| Compound | Case | Functional | Remark | Franck–Condon (vertical) transition level from charge 0 to -1, above E_v of a-Si₃N₄ [eV] | E(q = -1, geometry of q = 0) − E(q = -1, relaxed geometry) [eV] | Franck–Condon (vertical) transition level from charge -1 to 0, above E_v of a-Si₃N₄ [eV] | E(q = 0, geometry of q = -1) − E(q = 0, relaxed geometry) [eV] | Mass-weighted structural difference between the equilibrium geometries in charge states 0 and -1 [amu^½ Å] |
|---|---|---|---|---|---|---|---|---|
| Si dangling bond (backed by two N and one O) near the interface of SiO2 on Si3N4 | 0.7 Å into the a-Si₃N₄ from interface 2 | HSE06 | one site in one model; this method missed its lab check; includes rebonding | 4.22 | 1.85 | 0.54 | 1.83 | 5.5 |